Pd$_{4}$In in P$\bar{6}$m2
functional: DFT (r2SCAN)
DOS within ~0.2 eV of E$_{F}$: 1.074 states/eV per atom

Fe$_{3}$Co$_{3}$Si$_{2}$ in R3m, -1% (0001) biaxial strain
functional: DFT (LDA)
DOS within ~0.2 eV of E$_{F}$: 0.827 states/eV per atom
electron spin polarization in an energy window around E$_{F}$: -37.33 %
maximum local spin moment: 2.460 μ_B
strain-induced change in total energy: 3.504 meV/atom
mean in-plane normal stress in the tension-positive convention: -5.362 GPa

LuCu$_{2}$Li in Fm$\bar{3}$m
functional: DFT-PBEsol
DOS within ~0.2 eV of E$_{F}$: 0.675 states/eV per atom
⟨v$_{F}$⟩: 5.437 10⁵ m/s
Hill shear modulus: 3.08 GPa
Young's modulus E in the Hill approximation: 9.12 GPa
elastic tensor component C$_{11}$: 79.00 GPa
elastic tensor component C$_{12}$: 65.13 GPa

AlB$_{3}$N$_{2}$P$_{2}$ in P3m1
functional: DFT (LDA)
DOS within ~0.2 eV of E$_{F}$: 0.226 states/eV per atom

CsKCr$_{4}$As$_{4}$ in C2/m, external pressure of 1 GPa
functional: DFT (LDA)
DOS within ~0.2 eV of E$_{F}$: 0.330 states/eV per atom

InGaNSb in P3m1
functional: DFT (r2SCAN)
DOS within ~0.2 eV of E$_{F}$: 0.151 states/eV per atom

Ta$_{2}$TiCN$_{2}$ in Pm
functional: DFT (LDA)
DOS within ~0.2 eV of E$_{F}$: 0.412 states/eV per atom

RuRhTi$_{2}$ in P4/mmm, keeping the RuRhAl$_{2}$ lattice
functional: DFT (r2SCAN)
DOS within ~0.2 eV of E$_{F}$: 0.656 states/eV per atom
⟨v$_{F}$⟩: 4.472 10⁵ m/s